{"compound": "hexagonal Fe3Si", "space_group": "No. 194", "method": "DFT (PBEsol)", "density of states N(E) averaged over approximately E_F ± 0.2 eV [states/eV per atom]": 1.154, "spin polarization near the Fermi level [%]": -1.64, "highest spin moment of any atom [μB]": 1.534, "orbital moment m_orb of the most strongly magnetic element [μB]": 0.045, "measured": "Fe3Si (D0_3 (AlFe3 type), Fm-3m): ordered moment = 2.2 μB (for Fe, 0 K, C site)"}
{"compound": "rhombohedral MgSc2O (11-20)", "space_group": "No. 160", "system": "6.4 Å thick film", "method": "DFT (PBEsol)", "density of states N(E) averaged over approximately E_F ± 0.2 eV [states/eV per atom]": 0.903}
{"compound": "tetragonal Mg2Zn2Al (100)", "space_group": "No. 127", "system": "16.5 Å thick film", "method": "HSE06 hybrid DFT", "density of states N(E) averaged over approximately E_F ± 0.2 eV [states/eV per atom]": 0.364}
{"compound": "rhombohedral Ti4TaRu3Cu2 (11-20)", "space_group": "No. 160", "system": "8.7 Å thick film", "method": "r2SCAN meta-GGA", "density of states N(E) averaged over approximately E_F ± 0.2 eV [states/eV per atom]": 0.825}